Within transition-state theory on rev-vdW-DF2//r²SCAN+rVV10, tricarbonyl(cycloheptatriene)molybdenum adsorbed on a full inhibitor layer of acetic acid (bound by AcOH + OH* → C2H3O2* + H2O; 3.4 per nm²) on amorphous SiO2 with 4.1 OH per nm² (1.45 nm² cell, gas at 10 Pa) (remark: not checked against measurements; one patch of a glass that a learned potential made; the slab has a lower form; with estimated vibrations) is found to have a log10 of the equilibrium fractional coverage by the intact molecule at 250 °C, ignoring reactions of -8.7.
Within transition-state theory on r²SCAN+rVV10, (1-ethyl-1,4-cyclohexadiene)(ethylbenzene)ruthenium adsorbed on a full inhibitor layer of butanal (bound by butanal → C4H7O* + ½ H2; 3.8 per nm²) on bare Ru(0001) (1.57 nm² cell, gas at 10 Pa) (remark: not checked against measurements; with estimated vibrations) is found to have a log10 of the equilibrium fractional coverage by the intact molecule at 250 °C, ignoring reactions of -7.3.